DFT results

Task: estimate the the study of adsorption in HSE06 (starting from r2SCAN's structures) result for an AgCu4Th(110) slab in F-43m.
Answer: hybrid-DFT (HSE06) adsorption energy for *S -2.223 eV